Crystal	Space group	System	Method	Remark	Result
ordered Sn0.5Si0.5O2	I41md	-0.5% [001] uniaxial strain	MACE-MPA-0 (machine-learned potential)	-	energy relative to the unstrained cell 0.346 meV/atom; uniaxial stress, positive in tension -2.147 GPa
MgNbO6Ta	P-421m	-0.8% [001] uniaxial strain	DFT (r2SCAN)	-	energy relative to the unstrained cell 0.764 meV/atom; uniaxial stress, positive in tension -2.700 GPa
gray arsenic	R-3m	+2.4% [1-100] uniaxial strain	DFT-LDA	-	energy relative to the unstrained cell 4.159 meV/atom; uniaxial stress, positive in tension 2.647 GPa
Al2In2N5Y	Cm	+2% [010] uniaxial strain	DFT (PBE)	-	energy relative to the unstrained cell 2.866 meV/atom; uniaxial stress, positive in tension 3.325 GPa
Cd2Hg3S3Te3Zn	Cm	biaxially strained by +0.5% in the (001) plane	DFT (r2SCAN)	-	energy relative to the unstrained cell 0.384 meV/atom; mean in-plane stress, positive in tension 0.419 GPa
Ge3Si2Sn	I-4m2	biaxially strained by +1.5% in the (001) plane	DFT (r2SCAN)	-	energy relative to the unstrained cell 4.126 meV/atom; mean in-plane stress, positive in tension 1.941 GPa
Ge2S5Sb2	Cm	+2% biaxial strain in (001), no Poisson relaxation	DFT (PBEsol)	-	energy relative to the unstrained cell 5.809 meV/atom; mean in-plane stress, positive in tension 2.086 GPa
CoSiV	Pnma	biaxially strained by +1.5% in the (001) plane	PET-OMAD-S (machine-learned potential)	-	energy relative to the unstrained cell 6.084 meV/atom; mean in-plane stress, positive in tension 5.455 GPa
GeSi3O8	Immm	+3% biaxial strain in the (010) plane, other dimensions held	rigid-ion Morse (force field)	-	energy relative to the unstrained cell 33.43 meV/atom; mean in-plane stress, positive in tension 19.25 GPa
molybdenum diselenide	-	two-dimensional structure, both in-plane lattice constants changed by +3%	DFT (r2SCAN)	-	energy relative to the unstrained cell 24.19 meV/atom; mean in-plane stress, positive in tension 3.764 N/m
CMo5N7Ti3	Cm	biaxially strained by +2.4% in the (010) plane	PET-OMAD-S (machine-learned potential)	-	energy relative to the unstrained cell 22.86 meV/atom; mean in-plane stress, positive in tension 15.15 GPa
N6Nb5	P63/mcm	-2.4% biaxial strain in (10-10), no Poisson relaxation	MACE-MPA-0 (machine-learned potential)	-	energy relative to the unstrained cell 29.38 meV/atom; mean in-plane stress, positive in tension -18.49 GPa
S5TeW3	-	two-dimensional structure, both in-plane lattice constants changed by +1.5%	Stillinger-Weber (force field)	-	energy relative to the unstrained cell 5.672 meV/atom; mean in-plane stress, positive in tension 1.985 N/m
ordered Ge2.5Si0.5N4	I-4	biaxially strained by +2.4% in the (001) plane	PET-MAD-S 1.6 (machine-learned potential)	-	energy relative to the unstrained cell 11.47 meV/atom; mean in-plane stress, positive in tension 7.019 GPa
ordered Mg0.75Zn0.25O	Cmmm	biaxially strained by +1.2% in the (001) plane	AM05	-	energy relative to the unstrained cell 2.824 meV/atom; mean in-plane stress, positive in tension 3.966 GPa
thallium gallium telluride	-	two-dimensional structure, uniaxial strain εyy = -0.75%, y in-plane and ⊥ shortest lattice vector	DFT (PBEsol)	-	energy relative to the unstrained cell 0.349 meV/atom; uniaxial stress, positive in tension -0.339 N/m
AlInO6Zn3	R3m	+1% biaxial strain in (0001), no Poisson relaxation	PET-OMat-S (machine-learned potential)	-	energy relative to the unstrained cell 2.420 meV/atom; mean in-plane stress, positive in tension 3.147 GPa
ordered InP0.5As0.5	I-42d	+0.5% [001] uniaxial strain	GFN1-xTB (tight binding)	-	energy relative to the unstrained cell 0.080 meV/atom; uniaxial stress, positive in tension 0.184 GPa
In2NAs	R3m	-2% uniaxial strain along [0001]	MACE-MPA-0 (machine-learned potential)	-	energy relative to the unstrained cell 2.738 meV/atom; uniaxial stress, positive in tension -1.922 GPa
ordered Ge0.375Si0.625	P3m1	+1.12% [1-100]/[0001] shear strain	GFN1-xTB (tight binding)	-	energy relative to the unstrained cell 0.272 meV/atom; shear stress 0.341 GPa
KLiO6Ta2	R3	biaxially strained by -0.75% in the (0001) plane	SevenNet-l3i5 (machine-learned potential)	-	energy relative to the unstrained cell 0.716 meV/atom; mean in-plane stress, positive in tension -1.171 GPa
Ge3Si7	Cm	+2% biaxial strain in the (100) plane, other dimensions held	Tersoff (force field)	-	energy relative to the unstrained cell 11.04 meV/atom; mean in-plane stress, positive in tension 4.082 GPa
Sn4SSe5Te2	P3m1	+2% biaxial strain in the (0001) plane	PBE+D3	doubtful	energy relative to the unstrained cell 5.480 meV/atom
SnPtS4	P-3m1	+2% biaxial strain in the (0001) plane, other dimensions held	PBE+D3(BJ)	-	energy relative to the unstrained cell 10.03 meV/atom; mean in-plane stress, positive in tension 3.926 GPa
ordered W0.75Mo0.25	R-3m	biaxially strained by +2% in the (0001) plane	MACE-MPA-0 (machine-learned potential)	-	energy relative to the unstrained cell 19.23 meV/atom; mean in-plane stress, positive in tension 9.342 GPa
Si7C	P3m1	-0.8% uniaxial strain along [11-20]	PET-MAD-S 1.6 (machine-learned potential)	-	energy relative to the unstrained cell 0.517 meV/atom; uniaxial stress, positive in tension -1.199 GPa
ordered Sn0.3Si0.7	R3m	+1.5% biaxial strain in (0001), no Poisson relaxation	MACE-MPA-0 (machine-learned potential)	-	energy relative to the unstrained cell 5.792 meV/atom; mean in-plane stress, positive in tension 2.429 GPa
Ge2SbScTe5	P3m1	biaxially strained by -1% in the (0001) plane	rev-vdW-DF2	-	energy relative to the unstrained cell 1.613 meV/atom; mean in-plane stress, positive in tension -0.856 GPa
B3Ca3LiMgN6	R-3m	biaxially strained by +1.2% in the (0001) plane	DFT (PBEsol)	-	energy relative to the unstrained cell 2.208 meV/atom; mean in-plane stress, positive in tension 2.452 GPa
IrNi3Si8	R-3m	biaxially strained by +2.4% in the (0001) plane	GFN1-xTB (tight binding)	-	energy relative to the unstrained cell 7.156 meV/atom; mean in-plane stress, positive in tension 2.825 GPa
AuInN2Sr4	Amm2	+3.6% [100] uniaxial strain	SevenNet-l3i5 (machine-learned potential)	-	energy relative to the unstrained cell 5.318 meV/atom; uniaxial stress, positive in tension 1.826 GPa
NbO4Ru	Cmmm	biaxially strained by +1% in the (010) plane	PET-MAD-S 1.6 (machine-learned potential)	-	energy relative to the unstrained cell 4.106 meV/atom; mean in-plane stress, positive in tension 5.729 GPa